Calculated properties

When a Mo atom occupying an Al lattice site in α-aluminum oxide (charge +3) is calculated with r²SCAN, the Mo off-centering distance d_off is 0.02 Å.
When the reaction Cl* + H* → HCl(g) (recombinative desorption) at neighbouring atoms of two dimers in one row (Si-Cl and Si-H) on clean Si(001)-(2×1) apart from the reaction site (2.36 nm² cell) is calculated with HSE06-D3(BJ)//r2SCAN+rVV10 (remark: r2SCAN+rVV10 missed its lab check on barriers; no saddle was found), the activation energy is 2.67 eV.
When a free pair of neutral hydrogen and scandium atoms (lowest electronic state found, relative to the separate atoms) is calculated with scalar-relativistic r2SCAN (remark: not checked against measurements), the interaction potential at an internuclear distance of 1.2 Å is 0.755 eV, the interaction potential at an internuclear distance of 1.3 Å is -0.476 eV and the interaction potential at an internuclear distance of 1.4 Å is -1.330 eV.
When the reaction SiF* → F* + Si* on Si-terminated C54-TiSi2(111) precovered with 8.8 Si per nm² (1.36 nm² cell) is calculated with r2SCAN+rVV10//rev-vdW-DF2 (remark: the same calculation in rev-vdW-DF2 missed its lab check on clean surfaces' barriers), the barrier height from the adsorbed reactant to the transition state is 1.22 eV, the E_TS − E(separately adsorbed products) is 1.05 eV and the E_TS(covered) − E_TS(clean), both relative to the gas phase is 0.45 eV.
When C on As's site at the perfect screw dislocation in GaAs (F-43m) (Burgers vector 1/2⟨110⟩, line along ⟨110⟩, core structure: glide set, reconstructed with a double period, one defect per 16.0 Å of line) is calculated with dielectric-dependent r2SCAN hybrid on r2SCAN geometries (remark: the same calculation in r2SCAN missed its lab check in Si), the defect–dislocation binding energy for q = -1, positive for attraction is 0.28 eV.
When an O atom (bonded to 2 Ga and 2 Zn at 1.86 to 2.10 Å) in amorphous InGaZnO4 (cooled at 3 K/ps) (defect-free, quenched sample 5) is calculated with LAK on r2SCAN geometries (remark: such values missed their lab check; a learned potential made the glass), the oxygen-17 quadrupolar coupling C_Q is 3.30 MHz.
We ran optB88-vdW//rev-vdW-DF2 on the reaction CH2C(O)CHC(C)O* → CH2C(CH)O* + CCO* on Ru(10-11) (remark: the same calculation in rev-vdW-DF2 missed its lab check) and found that its barrier height from the adsorbed reactant to the transition state is 1.06 eV.
When the band of the C-H stretch of CH2 bonded to C and N (the higher in wavenumber of 2 such; one mode per cell) at the reacting site after the step O-H* + O-Hf(NEtMe)3* → (O)2Hf(NEtMe)2* + HNEtMe (earlier: Hf(NEtMe)4 binds at O-H and loses NEtMe as HNEtMe) on amorphous SiO₂ with a surface OH density of 4.1 nm⁻² (1.5 nm² cell) is calculated with rev-vdW-DF2 (remark: one small patch, and a learned potential made the glass; the product may have lower forms), the bond length averaged over the stretching bonds is 1.103 Å.